Computed values

According to r2SCAN+rVV10, C$_2$H$_{16}$N$_4$O$_{18}$P$_2$U$_2$ (space group P$\bar{1}$) has an energy above hull of 290 meV/atom, a cohesive energy of 4.52 eV/atom, a density of 3.43 g/cm³ and a formation energy with spin-orbit coupling of -1.289 eV/atom.